First-principles data

[optB88-vdW] Sn2S2TeSe [P3m1]: cell volume per atom = 27.1 Å3/atom
[DFT (PBEsol)] Mn3SSe2 [C2/m], +3% biaxial strain in the (010) plane: cell volume per atom = 18.3 Å3/atom
[PBE+D3(BJ)] tetragonal CdSnO2 [I4mm]: cell volume per atom = 18.4 Å3/atom
[DFT (PBE)] rhombohedral MgY4ScIr2 [R-3m]: mass per unit volume = 7.376 g/cc, average nearest-neighbor distance = 3.038 angstrom, cell length a = 5.003 angstrom, c = 25.21 angstrom, mean distance between the iridium site and the 14 closest atoms = 3.303 angstrom
[DFT (PBEsol)] tetragonal HfNbC2 [P4/mmm], (001) plane strained biaxially by +4.5%, remaining dimensions unchanged: average nearest-neighbor distance = 2.258 angstrom, shortest Hf nearest-neighbour distance = 2.258 angstrom, first-shell Hf bond distance (max.) = 2.365 angstrom
[DFT (PBE)] orthorhombic Mg6SeSTe4 [C222]: effective mass of electrons = 0.20 m0
[DFT (PBE)] rhombohedral TiBiFe2O6 [R3], at 12 GPa: cell volume per atom = 10.9 Å3/atom
[DFT (PBEsol)] monoclinic Pd2GeSi [P2_1/m]: cell volume per atom = 15.5 Å3/atom
[r2SCAN+D4] tetragonal indium(III) oxide (In2O3) [P-4m2] (remark: doubtful): D(E) averaged from about 0.2 eV below to about 0.2 eV above EF = 0.085 states/eV per atom
[PET-OMat-S (machine-learned potential)] cubic Te3MoO12 [Im-3m]: lowest Γ-point phonon frequency excluding acoustic modes (imaginary reported as negative) = -170.9 cm⁻¹
[DFT (PBEsol)] tetragonal SnGeS4 [I-4]: calculated VBM–CBM gap = 2.00 eV
[DFT (PBE)] orthorhombic WPtSi [Cmcm]: E_form = 0.04 eV per atom